DFT results

When the (101) facet of tetragonal SrCa$_{2}$Au$_{3}$ intermetallic (space group P4/mmm, #123) (thickness t = 13.8 Å) is calculated with MS-B86bl, the work function φ is 3.00 eV.
We ran LDA on the (0001) facet of trigonal indium telluride (In$_{2}$Te) (space group P-3m1, #164) (thickness t = 22.1 Å) and found that its work function φ is 4.19 eV.
When the (010) facet of orthorhombic AgCu$_{6}$ intermetallic (space group Immm, #71) (thickness t = 5.2 Å) is calculated with vdW-DF-cx, the work function φ is 4.27 eV.
We ran r2SCAN on the (11-20) facet of trigonal lanthanum gallium silicide (LaGa$_{2}$Si$_{2}$) (space group P-3m1, #164) (thickness t = 12.8 Å) and found that its work function φ is 3.75 eV.
When the (100) facet of tetragonal TaAl intermetallic (space group I4$_{1}$/amd, #141) (thickness t = 9.8 Å) is calculated with r2SCAN, the work function φ is 4.51 eV.
We ran r2SCAN on the (10-10) facet of trigonal Fe$_{2}$Co intermetallic (space group P-3m1, #164) (thickness t = 3.4 Å) (remark: doubtful) and found that its work function φ is 4.10 eV.
We ran vdW-DF-C09 on a slab cut parallel to the (010) plane of LaYIrGa intermetallic (slab thickness of about 10 Å, indexed in the ordered cell, Ga atoms nearest the surface replaced with Al) and found that its work function φ is 2.49 eV.
When the (110) surface of LaSb (space group P4/mmm) (14.6 Å film) is calculated with HSE06 (remark: doubtful), the work function φ is 3.50 eV.
We ran PBEsol on the (10-10) facet of trigonal manganese rhodium antimonide (Mn$_{2}$Rh$_{3}$Sb) (space group P-3m1, #164) (thickness t = 3.8 Å) and found that its work function φ is 4.38 eV.
We ran PBEsol on the (10-10) facet of hexagonal Ca$_{3}$Sn intermetallic (space group P6$_{3}$/mmc, #194) (thickness t = 12.3 Å) and found that its work function φ is 3.01 eV.
When the (11-20) facet of rhombohedral Ni$_{3}$Ag$_{3}$Sn$_{2}$ intermetallic (space group R-3m, #166) (thickness t = 6.5 Å) is calculated with HSE06, the work function φ is 4.51 eV.
When the (10-10) facet of hexagonal yttrium iron silicide (Y$_{2}$Fe$_{3}$Si) (space group P6$_{3}$/mmc, #194) (thickness t = 8.8 Å) is calculated with PBEsol, the work function φ is 3.02 eV.
We ran PBEsol on a slab cut parallel to the (11-20) plane of calcium gold arsenide (CaAuAs) (slab thickness of about 11 Å, indexed in the ordered cell, As atoms nearest the surface replaced with Bi) (remark: doubtful) and found that its work function φ is 3.69 eV.
When the (110) facet of orthorhombic PtNiCu$_{3}$ intermetallic (space group Imm2, #44) (thickness t = 4.2 Å) is calculated with HSE06, the work function φ is 5.09 eV.
We ran HSE12 on a slab cut parallel to the (100) plane of calcium ruthenium phosphide (CaRuP) (slab thickness of about 12 Å, indexed in the ordered cell, Ca atoms nearest the surface replaced with Sr) and found that its work function φ is 2.76 eV.
When a slab cut parallel to the (11-20) plane of barium gold germanide (BaAuGe) (slab thickness of about 9 Å, indexed in the ordered cell, Ba atoms nearest the surface replaced with Ca) is calculated with r2SCAN, the work function φ is 3.88 eV.
When the (10-10) facet of trigonal Mg$_{2}$In$_{7}$ intermetallic (space group P-31m, #162) (thickness t = 10.3 Å) is calculated with r2SCAN, the work function φ is 3.69 eV.
When the (101) facet of tetragonal titanium zinc antimonide (Ti$_{5}$ZnSb$_{2}$) (space group I4/mcm, #140) (thickness t = 11.4 Å) is calculated with PBEsol, the work function φ is 3.82 eV.
We ran HSE06 on the (100) facet of tetragonal magnesium scandium germanide (MgSc$_{2}$Ge$_{2}$) (space group P4/mbm, #127) (thickness t = 13.9 Å) and found that its work function φ is 3.31 eV.
We ran r2SCAN+D3(BJ) on the (100) facet of tetragonal BaMg$_{2}$PtAu intermetallic (space group I4mm, #107) (thickness t = 6.6 Å) (remark: doubtful) and found that its work function φ is 3.28 eV.
When a (110) film of MgInSnBi (about 7 Å thick (on the ordered crystal's own axes)) is calculated with HSE03 (remark: doubtful: this k-mesh is coarse for a metal), the work function φ is 4.05 eV.
We ran vdW-DF-cx on the (100) facet of orthorhombic Ca$_{2}$MgPd$_{2}$ intermetallic (space group Immm, #71) (thickness t = 6.5 Å) and found that its work function φ is 2.82 eV.
We ran r2SCAN+D3(BJ) on the (001) facet of orthorhombic TaPt$_{2}$ intermetallic (space group Pnma, #62) (thickness t = 17.0 Å) and found that its work function φ is 4.15 eV.
When the (100) facet of tetragonal platinum tin antimonide (Pt$_{7}$SnSb$_{2}$) (space group I4/mmm, #139) (thickness t = 7.9 Å) is calculated with r2SCAN+SOC, the work function φ is 4.71 eV.
We ran mBEEF on the (110) surface of MgY2Au (space group P4/mmm) (5.2 Å film) and found that its work function φ is 3.54 eV.
When the (110) facet of tetragonal Ta$_{4}$NbW$_{5}$ intermetallic (space group P4/mmm, #123) (thickness t = 9.1 Å) is calculated with HSE06, the work function φ is 4.91 eV.
When the (001) facet of tetragonal AuCu intermetallic (space group I4$_{1}$/amd, #141) (thickness t = 12.0 Å) is calculated with PBEsol, the work function φ is 4.93 eV.
We ran PBEsol on the (110) facet of tetragonal TaRu$_{2}$In intermetallic (space group P4/mmm, #123) (thickness t = 9.0 Å) and found that its work function φ is 4.69 eV.
When the (001) surface of WTi3O8 (space group Immm) (10.0 Å film) is calculated with HSE12s (remark: doubtful: this k-mesh is coarse for a metal), the work function φ is 4.39 eV.
We ran r2SCAN+rVV10 on the (100) facet of tetragonal TiCoNiZn intermetallic (space group I-4m2, #119) (thickness t = 3.8 Å) and found that its work function φ is 4.30 eV.
When the (100) facet of tetragonal calcium nickel antimonide (CaNiSb$_{2}$) (space group P4/nmm, #129) (thickness t = 10.8 Å) is calculated with LDA, the work function φ is 4.37 eV.
When a (010) film of CrPt5 (about 12 Å thick, with Au for the outermost Pt) is calculated with r2SCAN, the work function φ is 4.93 eV.